Simulation summary

the gas-phase dissociative ionization e⁻ + Nb(NtBu)(NEt2)3 → Nb(NEt2)3⁺ (rearranged) + NtBu + 2 e⁻ | PBE0-D3(BJ)//ωB97X-D3(BJ) (remark: not checked against measurements) | thermodynamic threshold energy at 0 K 10.29 eV
amorphous InGaZnO4 of low density (5.53 g/cm³), O atom (of a hydroxyl; neighbours In at 2.09 Å (which has 5 O), In at 2.14 Å (6 O), In at 2.52 Å (7 O); H at 0.996 Å; 1.0 Å from the defect) at interstitial H (charge +1; as a hydroxyl; nearest metals Zn at 2.5 Å, In at 2.6 Å, In at 2.6 Å, In at 2.7 Å and Ga at 2.9 Å) | r2SCAN ΔSCF (remark: a learned potential made the glass; without the cell's charged background, about 0.2 eV higher per unit of positive charge) | O 1s core-level shift (CLS) from the mean O binding energy in the pristine film 0.99 eV